DFT results

Within HSEsol, a neutral P-site vacancy (site 1 of 3) in TaNb5As3P3 (space group #44) (48-atom supercell) is found to have a density of states within about 0.4 eV of the Fermi level of 0.224 states/eV per atom.

Within PBEsol, Zr2N2O (space group I4/mmm) is found to have a calculated widest gap near the Fermi level of 1.537 eV and a calculated gap between filled and empty levels of 1.537 eV.

Within rev-vdW-DF2, Ti2TaGe6 (space group #21) is found to have a density of states within about 0.2 eV of the Fermi level of 0.339 states/eV per atom.

PtPdIn (space group C2/m) was studied in BLYP, where its density of states within about 0.2 eV of the Fermi level equals 0.312 states/eV per atom.

Al2AsSb (space group Cm) was studied in r2SCAN, where its density of states within about 0.4 eV of the Fermi level equals 0.271 states/eV per atom.

Within MACE-MPA-0 (machine-learned potential), Cu2CdGeS4 (space group #121) is found to have a shear modulus (Hill average) of 24.69 GPa, a Young's modulus (Hill average) of 65.69 GPa, an elastic constant C11 of 89.88 GPa, an elastic constant C12 of 59.63 GPa, an elastic constant C13 of 52.70 GPa and an elastic constant C33 of 75.90 GPa.

A (100)-oriented film of Rb2MgHF3 (t_film ≈ 10 Å, surface ∥ parent {100}_tet, Cs replacing the outermost Rb) was studied in WC, where its ionization potential equals 4.00 eV.

Within r2SCAN, a (10-10)-oriented Ti2CuAl3 surface (space group #194) (film thickness 13.3 Å) is found to have a net moment of 0.30 μB per atom.

Sb substituting for Ti in L12 TiPd3 (space group Pm-3m) (1 in 8) was studied in r2SCAN, where its substitution energy equals 1.22 eV.

HfMo3 (space group Immm) was studied in r2SCAN, where its volume equals 16.8 Å³ per atom.

a (100)-oriented Mg2C3 surface (space group #12) (film thickness 14.0 Å) was studied in PBEsol, where its electron affinity equals 3.26 eV.

Within HSEsol, a (100)-oriented SrCoSi surface (space group #129) (film thickness 5.8 Å) is found to have a calculated band gap of 0.00 eV.